At the transition-state theory on rev-vdW-DF2//r2SCAN+rVV10 level, the reaction [C6H6N]* + CoCp(CO)2 → C5H5* + [C6H6N]Co(CO)2 (CoCp(CO)2 = dicarbonyl(cyclopentadienyl)cobalt) at a full inhibitor layer of aniline (bound by aniline → C6H6N* + ½ H2; 5.4 per nm²), less one molecule per cell, on bare Cu(111) (1.48 nm² cell, gas at 10 Pa) (remark: not checked against measurements; a higher saddle may lie on the way; a lower path may exist; an inhibitor lifts off the surface, over an unknown barrier; from a constrained structure, not a true saddle; with estimated vibrations) shows a log₁₀ of the net reaction rate per surface site (s⁻¹) at 150 °C, side reactions ignored of -28.6, a log₁₀ of the net reaction rate per surface site (s⁻¹) at 250 °C, side reactions ignored of -23.3 and a log₁₀ of the net reaction rate per surface site (s⁻¹) at 350 °C, side reactions ignored of -19.6.
According to transition-state theory on rev-vdW-DF2//r2SCAN+rVV10, the reaction N-H* + Hf(NEtMe)4 → N-Hf(NEtMe)3* + HNEtMe (Hf(NEtMe)4 = tetrakis(ethylmethylamido)hafnium) on α-cristobalite SiO₂(101) slab terminated with NH₂ at 4.9 groups/nm² (1.63 nm² surface unit cell, gas-phase pressure of 10 Pa) (remark: this method missed its lab check on sticking probabilities; the slab has a lower form; the surface is metastable, as it has a lower form) has a log₁₀ of the net reaction rate per surface site (s⁻¹) at 150 °C, side reactions ignored of -1.5, a log₁₀ of the net reaction rate per surface site (s⁻¹) at 250 °C, side reactions ignored of -2.3, a log₁₀ of the net reaction rate per surface site (s⁻¹) at 350 °C, side reactions ignored of -2.8 and a log₁₀ of the net reaction rate per surface site (s⁻¹) at 450 °C, side reactions ignored of -3.1.
According to transition-state theory on r2SCAN+rVV10, the reaction [C11H19O2]* + Ru(EtCp)2 → EtCp* + [C11H19O2]Ru(EtCp)* (Ru(EtCp)2 = bis(ethylcyclopentadienyl)ruthenium) at a full inhibitor layer of 2,2,6,6-tetramethyl-3,5-heptanedione (enol) (bound by Hthd → C11H19O2* + ½ H2; 1.7 per nm²) on TiN (100), bare (1.78 nm² surface unit cell, gas-phase pressure of 10 Pa) (remark: not checked against measurements; from a constrained structure, not a true saddle; its electronic state is in doubt; the final products' energy is unknown; with estimated vibrations) has a log₁₀ of the net reaction rate per surface site (s⁻¹) at 150 °C, side reactions ignored of -66.8, a log₁₀ of the net reaction rate per surface site (s⁻¹) at 250 °C, side reactions ignored of -54.2 and a log₁₀ of the net reaction rate per surface site (s⁻¹) at 350 °C, side reactions ignored of -45.7.
According to transition-state theory on rev-vdW-DF2//r2SCAN+rVV10, the reaction MoCl5 → MoCl4* + Cl* at a full inhibitor layer of acetylacetone (enol) (bound by Hacac + OH* → C5H7O2* + H2O; 3.3 per nm²), less one molecule per cell, on amorphous HfO2 with 6.7 OH per nm² (1.19 nm² cell, gas at 10 Pa) (remark: not checked against measurements; from a constrained structure, not a true saddle; one patch of a glass that a learned potential made; other bonds change too; the inhibitors move aside, over an unknown barrier; the product can fall back, so it assumes a further step that takes 1 s; the top may be a constrained point on the way into the layer; with estimated vibrations) has a log₁₀ of the net reaction rate per surface site (s⁻¹) at 250 °C, side reactions ignored of -1.6.